| formula | theory | remark | dTS(Al-Cl), breaking bond [angstrom] | TS imaginary mode frequency with a frozen slab (absolute value) [cm⁻¹] | transition-state net Bader charge of the adsorbate [e] | zero-point energy contribution to the forward activation barrier [eV] |
|---|---|---|---|---|---|---|
| decomposition of chemisorbed or physisorbed AlClI to surface-bound AlI and Cl on Al/Ni-terminated NiAl(110) | rev-vdW-DF2 | - | 3.10 | 37 | 0.04 | -0.01 |
| Cl transfer from Al(CH3CH(CH2)CH3)3Cl* to the Al/Co-terminated CoAl(110) surface to give Al(CH3CH(CH2)CH3)3* and Cl* | rev-vdW-DF2 | the program warned about an electronic state; the barrier may be too low, as DFT didn't follow the whole path | 2.85 | 34 | -0.69 | 0.01 |
| cleavage of chlorine from surface-bound Al(CH3O)Cl, with Al(CH3O) and Cl both staying adsorbed, on Al3Ta(110) terminated by aluminum | rev-vdW-DF2 | - | 3.69 | 42 | -1.10 | -0.02 |